NaBi₂US₆ (R3)
functional: r2SCAN+rVV10
average Bader volume of Na: 9.1 Å^3
average Bader volume of Bi: 22.7 Å^3
average Bader volume of U: 18.5 Å^3
average Bader volume of S: 31.1 Å^3

Sr3Ga2Al2 (C2/m)
functional: r2SCAN
average Bader volume of Sr: 22.6 Å^3
average Bader volume of Ga: 41.6 Å^3
average Bader volume of Al: 29.1 Å^3

C$_{15}$H$_{22}$N$_{2}$ (P2$_{1}$, no. 4)
functional: r2SCAN+rVV10
average Bader volume of C: 9.4 Å^3
average Bader volume of H: 6.7 Å^3
average Bader volume of N: 17.3 Å^3

K3InNp2O9 (P-3m1)
functional: r2SCAN+U
average Bader volume of K: 17.6 Å^3
average Bader volume of In: 11.7 Å^3
average Bader volume of Np: 13.8 Å^3
average Bader volume of O: 14.5 Å^3

Tl$_{3}$MnSc$_{3}$S$_{8}$ (R$\bar{3}$m, no. 166)
functional: r2SCAN
average Bader volume of Tl: 29.3 Å^3
average Bader volume of Mn: 9.6 Å^3
average Bader volume of Sc: 10.1 Å^3
average Bader volume of S: 27.7 Å^3

CoZrSbO$_{6}$ (P4$_{2}$nm, no. 102)
functional: r2SCAN+U
average Bader volume of Co: 7.9 Å^3
average Bader volume of Zr: 10.0 Å^3
average Bader volume of Sb: 8.9 Å^3
average Bader volume of O: 12.9 Å^3

CaSn$_{3}$Se$_{4}$ (Cmmm, no. 65)
functional: r2SCAN+rVV10
average Bader volume of Ca: 14.1 Å^3
average Bader volume of Sn: 23.6 Å^3
average Bader volume of Se: 32.5 Å^3

Ca$_{3}$Al$_{2}$N$_{4}$ (C2/c, no. 15)
functional: r2SCAN
average Bader volume of Ca: 12.1 Å^3
average Bader volume of Al: 3.9 Å^3
average Bader volume of N: 18.7 Å^3